Calculated properties

crystal, system, theory, remark, principal component of A(¹⁷⁷Hf) with the smallest absolute value [MHz], principal component of A(¹⁷⁷Hf) with the second-largest magnitude [MHz], ¹⁷⁷Hf A-tensor eigenvalue of largest magnitude [MHz]
m-hafnium oxide, "complex formed by a Nb atom occupying a Hf lattice site and a Sr atom occupying a Hf lattice site (Nb(Hf)–Sr(Hf)), charge 0, spin 1/2, about C1 symmetry, nucleus: Hf with 7 O at 2.03 to 2.28 Å, 3.89 Å from the atom with the most spin", HSE06, this charge is never the stable one; the isotropic part lacks core polarization, 3.07, 3.16, 12.3